According to LDA on r2SCAN+rVV10 geometries, a slab model of the monoclinic ZrO2 (001) surface (P21/c, free-standing, 6 cation layers) (27 Å² surface cell, 1 HCl added to each of the top and bottom faces) (remark: not checked against measurements; sensitive to the arrangement of H) has a magnitude of the vacuum-level step across the film of 0.03 eV.
At the LDA on r2SCAN+rVV10 geometries level, a Pca2_1 Hf0.5Zr0.5O2 (010) slab in vacuum (6 cation layers) (polar c axis, layer-by-layer Hf/Zr ordering, 3 adsorbed H2O per face per 27 Å² surface unit cell) (remark: not checked against measurements; some molecules are loosely bound and turn easily; sensitive to the arrangement of H) shows a magnitude of the vacuum-level step across the film of 0.01 eV.
According to PBEsol on r2SCAN+rVV10 geometries, a slab model of the monoclinic HfO2 (111) surface (P21/c, free-standing, 5 cation layers) (49 Å² surface cell, 1 H2O added to each of the top and bottom faces) (remark: not checked against measurements; sensitive to the arrangement of H) has a magnitude of the vacuum-level step across the film of 0.00 eV.